Formula  Space group  System  Functional  Result
rhombohedral Ti$_{3}$N  R-3c  -  PBEsol+DMFT  largest lasting moment of a d shell in the paramagnet 0.120 μB; largest instantaneous moment of a d shell 1.601 μB; mass enhancement of the quasiparticles 1.224
tetragonal La$_{2}$NiZnC  P4/mmm  -  PBEsol+DMFT  largest lasting moment of a d shell in the paramagnet 0.085 μB; largest instantaneous moment of a d shell 1.103 μB; mass enhancement of the quasiparticles 1.084
Z phase (TaCrN)  -  +0.75% biaxial strain in the (001) plane  PBEsol+DMFT  largest lasting moment of a d shell in the paramagnet 0.127 μB; largest instantaneous moment of a d shell 1.881 μB; mass enhancement of the quasiparticles 1.196
tetragonal Ba$_{2}$TiTaO$_{6}$  P4/mmm  on the lattice of Ba2AlTaO6  PBEsol+DMFT  largest lasting moment of a d shell in the paramagnet 0.175 μB; largest instantaneous moment of a d shell 1.232 μB; mass enhancement of the quasiparticles 1.225
orthorhombic Lu$_{2}$Mn$_{3}$NiSn$_{4}$  C222  on the lattice of Lu2Mn3NiGe4  PBEsol+DMFT  largest lasting moment of a d shell in the paramagnet 2.056 μB; largest instantaneous moment of a d shell 2.620 μB
tetragonal Ti$_{2}$NiGa  P4/mmm  on the lattice of Sc2NiGa  PBEsol+DMFT  largest lasting moment of a d shell in the paramagnet 0.409 μB; largest instantaneous moment of a d shell 1.694 μB; mass enhancement of the quasiparticles 1.538
FePt3  I4/mmm  -  PBEsol+DMFT  largest lasting moment of a d shell in the paramagnet 2.814 μB; largest instantaneous moment of a d shell 2.978 μB
cubic ScMnCo$_{4}$  F-43m  on the lattice of YMnCo4  PBEsol+DMFT  largest lasting moment of a d shell in the paramagnet 3.794 μB; largest instantaneous moment of a d shell 3.901 μB
TaMn2Ga  P4/mmm  -  PBEsol+DMFT  largest lasting moment of a d shell in the paramagnet 1.236 μB; largest instantaneous moment of a d shell 2.262 μB; mass enhancement of the quasiparticles 2.690
cubic VFeCoGa  F-43m  -0.8% biaxial strain in the (001) plane  PBEsol+DMFT  largest lasting moment of a d shell in the paramagnet 0.554 μB; largest instantaneous moment of a d shell 1.789 μB; mass enhancement of the quasiparticles 1.792
orthorhombic Zr$_{3}$VN$_{4}$  Pmm2  -  PBEsol+DMFT  largest lasting moment of a d shell in the paramagnet 0.490 μB; largest instantaneous moment of a d shell 1.786 μB; mass enhancement of the quasiparticles 1.317
rhombohedral Cr$_{3}$Bi$_{2}$  R-3m  -  PBEsol+DMFT  largest lasting moment of a d shell in the paramagnet 0.233 μB; largest instantaneous moment of a d shell 2.013 μB; mass enhancement of the quasiparticles 1.285